First-principles data

Within rev-vdW-DF2//r2SCAN+rVV10, a full inhibitor layer of butanethiol (bound by BuSH + OH* → C4H9S* + H2O) on disordered RuO2 layer on Ru(0001), with 3.8 OH per nm² (a model of ruthenium's native oxide) (1.57 nm² cell, 3.8 molecules per nm²) (remark: r2SCAN+rVV10 missed its lab check on layers' densities and losses; its electronic state is in doubt; one patch of a glass that a learned potential made; sensitive to the site) is found to have a mean reaction energy per molecule of -1.22 eV and a reaction energy of putting back the most weakly held molecule of -0.89 eV.
Within r2SCAN+rVV10, the reaction Hf* + 4 Cl* + PMe3(g) → Hf vacancy + HfCl4(PMe3)(g) at a top Hf atom (originally bonded to 4 O and 3 Cl) on Cl-terminated (1̄11) surface of monoclinic HfO₂ with 9.2 Cl atoms per nm² (1.31 nm² supercell) (remark: not checked against measurements; includes the strain of a crowded layer; may include a rearrangement of the surface) is found to have an overall reaction energy per atom removed of 0.41 eV.
Within GGA-PBEsol, the band of the Ge-H stretch of GeH bonded to Ge and Si (one mode per cell) at the reacting site after the step GeH3* → GeH* + H2(g) (at the two atoms of one dimer (Ge-GeH3 and Ge-H)) on Si(001)-(2×1) slab with the remaining surface sites passivated by hydrogen (2.4 nm² surface cell) (remark: the product may have lower forms) is found to have a harmonic wavenumber of 1690 cm-1.
Within r2SCAN+rVV10, the band of the O-H stretch of OH bonded to Hf (the 3rd highest in wavenumber of 3 such; one mode per cell) at the reacting site before the step Hf-O-H* + SiH3(NiPr2) → Hf-O-SiH3* + HNiPr2 (earlier: HfCl4 binds at O-H and loses Cl as HCl, then H2O replaces the grafted group's Cl with OH, releasing HCl (three times)) on α-cristobalite SiO2(101) with 4.9 single silanols per nm² (1.6 nm² cell) (remark: not checked against measurements) is found to have an infrared intensity (per cell, field normal to the surface) of 20 km/mol.
Within r2SCAN + a Boltzmann size-effect model, β1-Cu3Al [Fm-3m] ((110) top surface, current along [1-10], single crystal with fully diffuse surfaces) (remark: not checked against measurements; its bulk resistivity comes from a calculation that missed its lab check; the phonons aren't converged; the lattice has imaginary phonons at 295 K in one or more functionals) is found to have a thin-film resistivity at 295 K (5 nm thick) of 9.76 μΩ cm, a thin-film resistivity at 295 K (10 nm thick) of 7.33 μΩ cm and a thin-film resistivity at 295 K (20 nm thick) of 5.85 μΩ cm.
Substitutional Be solute on the Mo site at a coherent (112) twin boundary in Mo [Im3̄m, No. 229] was studied in r²SCAN (remark: not checked against measurements; the reference site may not be converged), where its segregation energy (on the site nearest the fault plane, negative if bound) equals 0.123 eV and its segregation energy (on the lowest site near the fault, negative if bound) equals -0.196 eV.
the reaction CH2C(CH2)OH* → CH2C(CH2)O* + H* on Ir(111) was studied in harmonic transition-state theory on r2SCAN+rVV10//rev-vdW-DF2 (remark: the same calculation in rev-vdW-DF2 missed its lab check on barriers), where its log10 of the forward rate constant in s⁻¹ (200 °C) equals 9.7, its log10 of the forward rate constant in s⁻¹ (300 °C) equals 10.2, its log10 of the forward rate constant in s⁻¹ (400 °C) equals 10.5 and its log10 of the backward rate constant in s⁻¹ (300 °C, per site at unit coverages) equals 5.0.
the second transition state in the aqueous cleavage of the Si-O bond of Si(OH)2-O in the ring Si(OH)2O(SiH2O)3 (a cluster model of SiO2) by OH⁻ (3 further explicit waters, etchant at 1 mol/L, associative path; at this point: Si-O breaks) was studied in B3LYP-D4/C-PCM, where its Si-O distance (bond to the leaving group) equals 2.293 Å and its magnitude of the imaginary frequency equals 197 cm-1.
Ga,Nb co-doped antipolar orthorhombic Pbca ZrO₂ with 6.25% Ga and 6.25% Nb on the cation sites (unstressed, disorder represented by a single Zr₂₈Ga₂Nb₂O₆₄ quasirandom cell) was studied in DFT-LDA (remark: not checked against measurements), where its energy relative to the polar Pca21 phase equals 1.3 meV per formula unit.
Within r²SCAN, an unsupported (0001) film with a thickness of 1.01 nm, made of NTa [P6̄m2, No. 187] (7 atomic layers, symmetric Ta termination) (remark: magnetic here, unlike the bulk, perhaps spuriously; functionals differ widely on its moments; another spin state competes) is found to have a largest atomic magnetic moment of 0.21 μB, a lowest atomic magnetic moment (negative if opposed to the largest) of 0.00 μB and a net sum of the atomic magnetic moments (per 7-atom cell) of 0.44 μB.
an isolated pair of neutral N and Pb atoms (lowest electronic state found) was studied in scalar-relativistic r2SCAN, where its highest occupied orbital energy (0.2 Å apart) equals -2.49 eV, its highest occupied orbital energy (0.25 Å apart) equals -2.50 eV, its highest occupied orbital energy (0.3 Å apart) equals -2.33 eV, its highest occupied orbital energy (0.35 Å apart) equals -2.40 eV, its highest occupied orbital energy (0.4 Å apart) equals -2.72 eV and its highest occupied orbital energy (0.45 Å apart) equals -3.12 eV.
Within PBE0-D3(BJ)//ωB97X-D3(BJ), the gas-phase dissociative ionization e⁻ + Zn(OH)(acac) → Zn(acac)⁺ + OH + 2 e⁻ (acac: acetylacetonato) (remark: not checked against measurements) is found to have a thermochemical threshold energy at 0 K of 10.88 eV.
Within LAK on r2SCAN geometries, a Ga atom (bonded to 4 O; 3.65 Å from the defect) at interstitial H (charge -1; as H on metal; nearest metals Zn at 1.7 Å, Zn at 1.8 Å, Zn at 2.9 Å, In at 3.0 Å and Ga at 3.6 Å) in underdense amorphous InGaZnO₄ of density 5.24 g/cm³ (remark: such values missed their lab check; a learned potential made the glass; usually not the lowest form at this charge; includes a lasting rearrangement of the glass) is found to have a quadrupole coupling C_Q of ⁷¹Ga of 5.6 MHz.
yttrium and tantalum co-doped tetragonal-phase ZrO₂ (P42/nmc), at 6.25% and 6.25% of cation sites, respectively (epitaxially strained to the (001) plane of the polar phase at -2% biaxial strain, in its own lowest-energy orientation, single Zr₂₈Y₂Ta₂O₆₄ SQS) was studied in HSE06 on r2SCAN+rVV10 geometries (remark: not checked against measurements), where its theoretical band gap (counting any defect levels) equals 5.46 eV.
Within RPBE//rev-vdW-DF2, the decomposition of surface-bound CH₃CH₂CH₂ to surface-bound CH₃CHCH₂ and hydrogen adatom on Rh(211) (remark: not checked against measurements) is found to have a reaction energy (each species adsorbed separately) of -0.38 eV.
An O atom (bonded to 3 In and 1 Zn; 2.59 Å from the defect) at an O vacancy holding two H (charge +2; as one H on metal and a hydroxyl; the missing O was bonded to 2 In and 1 Zn; nearest metals Zn at 1.9 Å, In at 2.0 Å, In at 2.3 Å, In at 3.2 Å and In at 3.4 Å) in a-In-Zn-O (cation ratio In:Zn = 1:1) was studied in r²SCAN (remark: not checked against measurements; a learned potential made the glass; without the cell's charged background, about 0.2 eV higher per unit of positive charge; with the core hole its sign may differ), where its initial-state O 1s binding-energy shift (relative to its element's mean in the defect-free film) equals -0.04 eV and its initial-state O 1s binding-energy shift (relative to the same atom without the defect) equals -0.04 eV.